Within EAM (force field), a (100)-oriented surface of Fe4CoPt3 (space group I4/mmm, No. 139) (9.4 Å film) is found to have a specific surface energy of 2.53 J m-2.
Within hybrid DFT (HSE06), the (110) surface of K2LiInAs2 (space group Cmce) (9.9 Å film) is found to have a specific surface energy of 0.46 J m-2.
Within PET-OMat-S (machine-learned potential), a (111)-oriented surface of fluorite-type uranium dinitride (9.0 Å film) is found to have a specific surface energy of 0.98 J m-2.
Within GAM, a (100)-oriented surface of BaZn2Al5 (space group Immm, No. 71) (4.2 Å film) (remark: doubtful: it includes the strain energy of another functional's geometry) is found to have a specific surface energy of 0.91 J m-2.
Within r2SCAN+rVV10, a (010)-oriented surface of Ba2CoB2O6 (space group C2/m, No. 12) (7.9 Å film) (remark: not the ground state; doubtful: it includes the strain energy of another functional's geometry) is found to have a specific surface energy of 1.13 J m-2.
Within DFT (PBEsol), a (11-20)-oriented surface of InAl4P4As (space group R3m, No. 160) (4.0 Å film) is found to have a specific surface energy of 0.71 J m-2.
The (11-20) surface of Y2BiTe (space group R-3m) (8.7 Å film) was studied in hybrid DFT (HSE06) (remark: doubtful: it includes the strain energy of another functional's geometry), where its specific surface energy equals 0.85 J m-2.
A (111)-oriented surface of Hf6In2S (space group Fm-3m, No. 225) (21.0 Å film) was studied in DFT (PBEsol), where its specific surface energy equals 2.08 J m-2.
A (101)-oriented surface of VIr2 (space group I41/amd, No. 141) (7.4 Å film) was studied in vdW-DF2 (remark: doubtful: it includes the strain energy of another functional's geometry), where its specific surface energy equals 2.39 J m-2.
Within DFT (r2SCAN), a (100)-oriented surface of CaBe2Ge2-type SrPd2Sb2 (9.3 Å film) is found to have a specific surface energy of 0.70 J m-2.
A (11-20)-oriented surface of CuIrS2 (space group R-3m, No. 166) (3.6 Å film) was studied in DFT (r2SCAN), where its specific surface energy equals 0.91 J m-2.
Within WC, a (100)-oriented surface of ScSeS (space group P21, No. 4) (7.4 Å film) (remark: doubtful: it includes the strain energy of another functional's geometry) is found to have a specific surface energy of 0.68 J m-2.
A (10-10)-oriented surface of Zr2Ni4GaSb (space group P-3m1, No. 164) (7.1 Å film) was studied in MACE-MPA-0 (machine-learned potential), where its specific surface energy equals 1.90 J m-2.
Within SevenNet-0+D3(BJ) (machine-learned potential), a (001)-oriented surface of scheelite-type scandium vanadate (7.9 Å film) is found to have a specific surface energy of 0.72 J m-2.
Within MACE-MPA-0 (machine-learned potential), a (110)-oriented surface of W4Ir5Zn (space group P4/mmm, No. 123) (7.8 Å film) is found to have a specific surface energy of 2.87 J m-2.
A (10-10)-oriented surface of Ca2PdAl3 (space group P63/mmc, No. 194) (4.8 Å film) was studied in r2SCAN+SOC (remark: doubtful: it includes the strain energy of another functional's geometry), where its specific surface energy equals 0.91 J m-2.